Simulation summary

KO<sub>3</sub>Br(11-20) slab [No. 160], 17.8 Å thick / PBEsol / E<sub>vac</sub> − E<sub>VBM</sub>: 6.42 eV
ordered RuGe<sub>0.25</sub>Sn<sub>0.75</sub> [No. 146] / SCAN (remark: doubtful: it includes the strain energy of another functional's geometry) / formation energy: -0.08 eV/atom
Si<sub>2</sub>As<sub>2</sub>O(010) slab [No. 36], 9.5 Å thick / PBEsol / work function φ: 4.83 eV
B2 SrCd / PBEsol / lattice parameter a: 3.983 Å [experiment: a = 4.011 Å (CsCl type)]
WMoS<sub>2</sub>Se<sub>2</sub> [No. 8], sheet, 1 monolayer / PBE+D3(BJ) / electron affinity (EA): 3.90 eV
BiRuO<sub>3</sub> [No. 161] / AM05 (remark: doubtful) / density of states within about 0.4 eV of the Fermi energy: 0.628 states/eV per atom
LaBiAl<sub>2</sub>O<sub>6</sub> [No. 121], neutral V<sub>La</sub>, 40-atom simulation cell, with respect to the elemental phases / MACE-MPA-0 (machine-learned potential) / formation enthalpy: 10.54 eV
MgNiO<sub>2</sub> [No. 166], neutral H<sub>i</sub>, cell size N<sub>atoms</sub> = 28 / r²SCAN / total spin moment m<sub>s</sub> of the cell: 13 μB / largest single-site spin moment (m<sub>max</sub>): 1.643 μB